Calculated properties

Formula  System  Theory  Remark  Lattice thermal conductivity at 300 K (free paths limited by boundaries to 20 nm) [W/(m K)]  Lattice thermal conductivity at 300 K (free paths limited by boundaries to 100 nm) [W/(m K)]  Lattice thermal conductivity at 300 K (free paths limited by boundaries to 1000 nm) [W/(m K)]
cubic In2O3  arsenic on the oxygen site, charge state +1, off-center As, free-carrier scattering neglected, defect concentration 1×10²⁰ cm⁻³  PBEsol (partly with r²SCAN force constants) + T-matrix and Boltzmann transport  the same calculation in r2SCAN missed its lab check on dopants that give free carriers; the defect's scattering is probably a little low  2.94  4.37  6.99